DFT results

Compound & Symmetry & Theory & Result \\
\hline
Sr$_{3}$Rh$_{7}$B$_{2}$ & R$\bar{3}$m & r2SCAN meta-GGA & electrons per atom (filled shells, Rh 4d) 8.4; band centre from the Fermi level (filled shells, Rh 4d) -2.20 eV; electrons per atom (filled shells, B 2p) 2.3; band centre from the Fermi level (filled shells, B 2p) -4.14 eV \\
Zr$_{6}$FeGa$_{2}$ & P$\bar{6}$2m & r2SCAN meta-GGA & electrons per atom (filled shells, Zr 4d) 3.1; band centre from the Fermi level (filled shells, Zr 4d) -1.49 eV; electrons per atom (filled shells, Fe 3d) 6.9; band centre from the Fermi level (filled shells, Fe 3d) -2.01 eV; electrons per atom (filled shells, Ga 4s) 1.2; band centre from the Fermi level (filled shells, Ga 4s) -6.35 eV \\